Calculated properties

At the r²SCAN level, MgIrRuCoC in Pmmm shows a ΔEf of 0.0 eV/atom.
At the PBEsol level, V₂FePt₉ in P4/mmm, #123 shows a net spin moment of 0.5 μB per atom.
According to PBEsol, SrAu₃Ga₂ in P6/mmm, #191 has a C33 of 165.4 GPa, a C44 of 34.09 GPa, a νH of 0.354, a polycrystalline longitudinal sound velocity of 3.393 km s⁻¹, a polycrystalline shear wave velocity of 1.614 km s⁻¹ and a Debye temperature from elastic wave velocities of 198.6 K.
According to HSE06+D3(BJ), LiCoCl₃ in Cmc2₁, #36 (AFM, alternating (001) planes) has a theoretical band gap of 4.2 eV.
According to vdW-DF2, MnZn2InN in P4/mmm (on the lattice of MnCo2InN) has a net spin moment of 0.5 μB per atom.
According to HSE06, Ti₂HfIr₂CoAl₂ in P4̄m2, #115 has an average volume per atom of 15 Å^3/atom.
At the HSE06 level, La₃CdO₄ in Pm3̄m, #221 (remark: doubtful: it includes the strain energy of another functional's geometry) shows a ΔEf of -2.4 eV/atom.
According to AFQMC, KNCO in R3m has a cohesive energy per atom of 5.031 eV/atom.
At the PET-OMat-S (machine-learned potential) level, Sc2MnGeO6 in R3 (remark: without LO-TO splitting) shows a highest phonon wavenumber at q = 0 (without LO–TO splitting) of 629 cm⁻¹.
According to PBEsol0, K₂Cd₂STeSe in Cm, #8 has a theoretical Eg (direct) of 2.809 eV.
At the r²SCAN+rVV10 level, CaCoSb₂ in P4/nmm, #129 (under 6 GPa pressure) shows a net spin moment of 0.2 μB per atom.
According to r²SCAN, VRuCo₂ in P4/mmm, #123 has a C13 of 202.8 GPa, a C33 of 427.2 GPa, a C44 of 201.0 GPa, a νH of 0.276, a polycrystalline longitudinal sound velocity of 7.022 km s⁻¹ and a polycrystalline shear wave velocity of 3.908 km s⁻¹.
At the HSE06 level, NaCd₂InSe₄ in I4̄2m, #121 (in the AgCd₂InSe₄ lattice) shows a theoretical band gap of 2.1 eV.
According to HSE12s, B2SbAs in Cm (+1% uniaxial strain along [100]) has a theoretical Eg (direct) of 1.172 eV and a direction-averaged hole mass mh (harmonic mean) of 0.278 m₀.
At the SG4 level, ScInSe3 in R3m (remark: doubtful: it includes the strain energy of another functional's geometry) shows a ΔEf of -1.0 eV/atom.
According to PBEsol, Co5Pd2Ni5 in C2/m (-3% biaxial strain in the (010) plane) has a N(E) within ~0.4 eV of EF of 1.154 states/eV per atom, a degree of spin polarisation around EF of -64.29 %, a maximum site-projected spin moment of 1.723 μB, a strain energy per atom of 20.82 meV per atom and an average in-plane stress (tensile positive) of -10.50 GPa.
At the HLE16 level, CaZn₂S₃ in C2/m, #12 shows a theoretical Eg (direct) of 2.846 eV.
At the r²SCAN level, pentaniobium trisilicide (Nb₅Si₃) in I4/mcm, #140 (under 8 GPa pressure) shows a N(E) within ~0.4 eV of EF of 0.381 states/eV per atom.
At the rVV10 level, ordered WSe₁.₂Te₀.₈ in P3̄m1, #164 (in the Pt₅Se₆Te₄ lattice) shows a bulk modulus K of 43 GPa.
At the MS1 level, Sc₆In₂CN in P4/mmm, #123 shows a N(E) within ~0.2 eV of EF of 0.372 states/eV per atom.
At the MACE-MPA-0 (machine-learned potential) level, SrLi₆Zn₄ in P6̄m2, #187 shows a C44 of 14.37 GPa, a νH of 0.281, a polycrystalline longitudinal sound velocity of 3.602 km s⁻¹, a polycrystalline shear wave velocity of 1.987 km s⁻¹ and a Debye temperature from elastic wave velocities of 244.9 K.
According to SevenNet-l3i5 (machine-learned potential), GaB5P6 in P3m1 (-1.5% biaxial strain in the (10-10) plane) has an average volume per atom of 13 Å^3/atom.
According to r²SCAN, Al₅GaN₅As in P1, #1 (+2.4% (001) biaxial strain) has an average electron effective mass of 0.25 m₀.
At the WC level, Heusler ZrRh₂Sn in Fm3̄m, #225 shows a ΔEf of -0.8 eV/atom.
According to PET-OMat-S (machine-learned potential), TiMn₂Ga₅ in I4/mmm, #139 has a GH of 59.02 GPa, a Hill-averaged Young's modulus of 149.6 GPa, a C11 of 167.9 GPa, a C12 of 75.87 GPa, a C13 of 77.22 GPa and a C33 of 167.4 GPa.
According to rVV10, xenon (Xe) in Fm3̄m, #225 (under 4.5 GPa pressure) has an average electron effective mass of 0.43 m₀.
According to rev-vdW-DF2, WMo2Se6 in P-6m2 (+3% biaxial strain in the (0001) plane, other dimensions held) has a theoretical Eg (direct) of 1.044 eV.
According to PBEsol, TiPdGe in Pnma, #62 (uniaxially strained by +1% along [001], zero transverse strain) has a theoretical band gap of 0.0 eV.
At the HSE06 level, SrAu₂GeO₄ in I222, #23 (uniaxially strained by -1% along [010]) shows a theoretical band gap of 1.4 eV.
At the HLE17 level, VC in P-6m2 shows a net spin moment of 0.5 μB per atom.
According to PBEsol, PdInF6 in P-1 has a ΔEf of -1.8 eV/atom.
According to HSE06, Y₆FeBi₂ in P6̄2m, #189 has a theoretical band gap of 0.0 eV.